Computed values

Crystal; Symmetry; Functional; Remark; Calculated band gap [eV]
Cs2PbF6; Fm-3m; DD-r2SCANH with spin-orbit coupling; -; 9.5
CaMg3Mn2N4; P3m1; DFT-HSE06; -; 1.8
LiBe2(BO3)F2; P1; r2SCAN+rVV10; -; 7.1
Y2MgSn2; P4/mbm; DFT-r2SCAN; -; 0.0
Na2S2O7; C2; DFT-r2SCAN; -; 5.9
HoAg2Si2; I4/mmm; DFT-PBEsol; 4f levels left out; 0.0
Rb2Mn3SnAs4; Cm; DFT-HSE06; -; 0.7
PdRe2O8; C2/m; r2SCAN+rVV10; -; 1.1
TlAu3Te2; P-3m1; DFT-HSE06; -; 0.8
KBiF4; P21; PBE0; -; 7.2
BaFeAlTe4; Imm2; DFT-HSE06; -; 0.1
elpasolite Cs2NaYBr6; Fm-3m; G0W0 with spin-orbit coupling; -; 7.1